Calculations on Co2FeSi (Fm-3m) with RPBE yield a volume of 11.4 Å³/atom. Calculations on H2TaNbO6 (R-3) with WC yield a volume of 8.9 Å³/atom. With PET-OMAD-S (machine-learned potential), we obtain for ZrAlC2 (P4/mmm) a volume of 11.5 Å³/atom. Calculations on Ta2MoHg (Fm-3m) (under 12 GPa) with LDA (remark: doubtful) yield a density of states at the Fermi level of 0.301 states/eV per atom and a mean Fermi velocity of 2.557 10⁵ m/s. Calculations on MgGaAlSe4 (I-4) (under 1 GPa) with LDA yield a computed smallest direct gap of 2.145 eV. Calculations on HfZrTi2O8 (Pm) with RPBE yield a mean electron mass of 1.02 m_e. Calculations on In2GaScN4 (P3m1) (on the lattice of In2GaAlN4) with PBEsol yield a mean distance to the nearest neighbour of 2.005 Å and a mean distance from the Sc site to its 4 nearest neighbours of 2.033 Å. With PBEsol, we obtain for β-silicon nitride (under 7.5 GPa) a static permittivity of 8.2. Experimentally, Si3N4 (β, P63/m) at ambient pressure has a static permittivity of 7.9 (ceramic, 298 K). With r²SCAN, we obtain for Ti2CN (Pmmn) (+1.6% uniaxial strain along [010], other dimensions held) a density of states within about 0.2 eV of the Fermi level of 0.287 states/eV per atom, an energy relative to the unstrained cell of 4.118 meV/atom and a uniaxial stress, positive in tension of 8.557 GPa. With SevenNet-l3i5 (machine-learned potential), we obtain for Fe4Co3Ni (Pmm2) (-1% biaxial strain in the (010) plane) a volume of 10.9 Å³/atom. With SevenNet-l3i5+D3(BJ) (machine-learned potential), we obtain for ordered Mg0.5Zn0.5O (P-4m2) ((001) biaxial strain, ε = -1%) an energy relative to the unstrained cell of 0.694 meV/atom and a mean in-plane stress, positive in tension of -0.937 GPa. With r²SCAN, we obtain for an isolated sheet of CaH2O2 an ionization energy of 5.21 eV.